r2SCAN gives the AgCuGeSe3 (110) surface (Cc, no. 9) (terminated by Se over Cu and, on the other side, terminated by Cu over Se) an averaged surface energy E_surf of 0.34 J m⁻² and a mean direction-averaged surface stress (tensile positive) of -0.1 N/m. r2SCAN+rVV10 predicts that the ordered NiPSe1.5S1.5 (112) surface (P1, no. 1) (terminated by S (out of PS) over Se, Ni, P (out of PS) and Se and, on the other side, terminated by S (out of PS) over Se, Ni, P (out of PS) and S) has an averaged surface energy E_surf of 0.43 J m⁻², an occupied surface-state energy relative to the VBM of 0.16 eV, a lowest empty surface level below the bottom of the conduction band of 0.40 eV and a mean direction-averaged surface stress (tensile positive) of -0.1 N/m. r2SCAN gives the BaNi4O8 (01-12) surface (R-3m, no. 166) (terminated by O over O and 2 Ni and, on the other side, terminated by 2 O over BaNi2) an averaged surface energy E_surf of 0.73 J m⁻² and a mean direction-averaged surface stress (tensile positive) of 2.0 N/m. r2SCAN predicts that the Y2Rh2CuSi3 (011) surface (Amm2, no. 38) (terminated by Y over Rh, Si and Cu and, on the other side, terminated by Y over Rh, Si and Si) has an averaged surface energy E_surf of 1.88 J m⁻² and a mean direction-averaged surface stress (tensile positive) of 0.9 N/m. r2SCAN predicts that the Sr2Mn3Bi2O2 (112) surface (I4/mmm, no. 139) (terminated by a half-occupied layer of Mn over Sr, pattern: 1 of 2 that end so) has an averaged surface energy E_surf of 0.86 J m⁻² and a mean direction-averaged surface stress (tensile positive) of 1.1 N/m. r2SCAN+rVV10 predicts that the (0001) surface of WMo3Se8 (P-6m2) (ending in Se over Mo, Se, Se, Mo, Se, Se and W and, on the other side, ending in Se over Mo, Se, Se and W) has an averaged surface energy E_surf of 0.20 J m⁻², an energy per unit area to cleave the crystal of 24.8 meV Å⁻² and a mean direction-averaged surface stress (tensile positive) of 0.0 N/m. r2SCAN gives the quadruple perovskite YCu3Mn4O12 (110) surface (terminated by 2 O over O) an averaged surface energy E_surf of 1.48 J m⁻² and a mean direction-averaged surface stress (tensile positive) of 2.6 N/m. r2SCAN gives the (10-13) surface of SrAl12O19 (P63/mmc) (ending in half a plane of O over SrAl, O, Al, 2 O, 2 Al (out of 3 Al) and Al2O2 and, on the other side, ending in Al (out of 3 Al) over half a plane of O and Al3O4) an averaged surface energy E_surf of 2.29 J m⁻² and a mean direction-averaged surface stress (tensile positive) of -0.2 N/m. r2SCAN predicts that the Y3Mg5 (001) surface (Cmmm, no. 65) (terminated by Y2Mg2 over YMg3 and, on the other side, terminated by YMg3 over Y2Mg2) has an averaged surface energy E_surf of 0.99 J m⁻² and a mean direction-averaged surface stress (tensile positive) of 0.3 N/m. r2SCAN+rVV10 predicts that the Ba3P2O (100) surface (Pbam, no. 55) (terminated by Ba over O and, on the other side, terminated by Ba over P) has an averaged surface energy E_surf of 0.79 J m⁻² and a mean direction-averaged surface stress (tensile positive) of 1.0 N/m. r2SCAN predicts that the (001) surface of La3Y13O24 (C2) (ending in La3YO6 over YO2 and, on the other side, ending in YO2 over Y2O, YO2 and O) has an averaged surface energy E_surf of 1.16 J m⁻², an occupied surface-state energy relative to the VBM of 0.21 eV, a lowest empty surface level below the bottom of the conduction band of 0.80 eV and a mean direction-averaged surface stress (tensile positive) of 0.6 N/m. r2SCAN gives the SrCu(SeO3)2 (201) surface (C2/c, no. 15) (terminated by a half-occupied layer of Sr over SeO) an averaged surface energy E_surf of 0.34 J m⁻², an occupied surface-state energy relative to the VBM of 0.36 eV and a mean direction-averaged surface stress (tensile positive) of -0.2 N/m. r2SCAN gives the ordered CuAlSe0.5S1.5 (110) surface (C2, no. 5) (terminated by Se over Al and, on the other side, terminated by Cu over S and Cu) an averaged surface energy E_surf of 0.57 J m⁻² and a mean direction-averaged surface stress (tensile positive) of 0.0 N/m. r2SCAN+rVV10 gives the (10-11) face of CuGaTe2 (copper gallium ditelluride) (R3m, no. 160) (terminated by a half-occupied layer of Te over Cu and, on the other side, terminated by a half-occupied layer of Te over Ga) an averaged surface energy E_surf of 0.54 J m⁻² and a mean direction-averaged surface stress (tensile positive) of 1.0 N/m. r2SCAN+U gives the (001) surface of Nb9WO25 (C2) (ending in O over NbO and O and, on the other side, ending in O over O) an averaged surface energy E_surf of 1.16 J m⁻² and a mean direction-averaged surface stress (tensile positive) of 0.6 N/m. r2SCAN gives the CoPdSb2 (10-11) surface (P-3m1, no. 164) (terminated by Co over Sb and, on the other side, terminated by Sb over Pd) an averaged surface energy E_surf of 1.04 J m⁻² and a mean direction-averaged surface stress (tensile positive) of 0.6 N/m. r2SCAN+rVV10 predicts that the Cu2MgSiTe3S (001) surface (Cm, no. 8) (terminated by a half-occupied layer of Cu over 2 Te and, on the other side, terminated by a half-occupied layer of Cu over Te) has an averaged surface energy E_surf of 0.46 J m⁻² and a mean direction-averaged surface stress (tensile positive) of 0.0 N/m. r2SCAN+rVV10 predicts that the (110) surface of In7AlAs8 (F-43m) (ending in In3AlAs4 over As and, on the other side, ending in As over In4As2) has an averaged surface energy E_surf of 0.71 J m⁻² and a mean direction-averaged surface stress (tensile positive) of 0.6 N/m. r2SCAN+rVV10 gives the (100) surface of BaSrAs6 (Cm) (ending in 2 As over 2 As and Ba and, on the other side, ending in 2 As over Sr) an averaged surface energy E_surf of 0.57 J m⁻² and a mean direction-averaged surface stress (tensile positive) of 0.6 N/m. r2SCAN gives the Zr6Ru7Al16 (100) surface (Fm-3m, no. 225) (terminated by 4 Al over 4 Al and Zr and, on the other side, terminated by Zr4Ru3 over 4 Al) an averaged surface energy E_surf of 2.10 J m⁻² and a mean direction-averaged surface stress (tensile positive) of 1.8 N/m. r2SCAN predicts that the MnFe5 (001) surface (Amm2, no. 38) (terminated by Mn over Fe and, on the other side, terminated by Fe over Fe, Fe, Fe and Fe) has an averaged surface energy E_surf of 2.11 J m⁻² and a mean direction-averaged surface stress (tensile positive) of 1.0 N/m. r2SCAN gives the (110) surface of Ca5Ga3 (I4/mcm) (ending in half a plane of Ga over 2 Ca and, on the other side, ending in half a plane of Ga over Ca4Ga2) an averaged surface energy E_surf of 0.81 J m⁻² and a mean direction-averaged surface stress (tensile positive) of -0.1 N/m. r2SCAN+U gives the Ti15TaO32 (201) surface (P-4m2, no. 115) (terminated by 8 O over Ti7Ta and, on the other side, terminated by 8 O over 8 Ti) an averaged surface energy E_surf of 0.84 J m⁻² and a mean direction-averaged surface stress (tensile positive) of 2.1 N/m. r2SCAN+rVV10 gives the ordered Cd0.5Zn0.5Te0.5Se0.5 (001) surface (Cc, no. 9) (terminated by Zn (out of CdZn) over TeSe and, on the other side, terminated by Cd (out of CdZn) over TeSe) an averaged surface energy E_surf of 0.55 J m⁻² and a mean direction-averaged surface stress (tensile positive) of 0.1 N/m.